| formula | space group | theory | result |
|---|---|---|---|
| Mo3PtCuN | P213, #198 | r2SCAN | Mo 4d projected DOS at the Fermi level (states/eV per Mo atom) 0.45; Pt 5d projected DOS at the Fermi level (states/eV per Pt atom) 0.24; Cu 3d projected DOS at the Fermi level (states/eV per Cu atom) 0.12; N 2p projected DOS at the Fermi level (states/eV per N atom) 0.058 |
| ScMo5 | C2/m, #12 | r2SCAN | Sc 3d projected DOS at the Fermi level (states/eV per Sc atom) 0.57; Mo 4d projected DOS at the Fermi level (states/eV per Mo atom) 0.51 |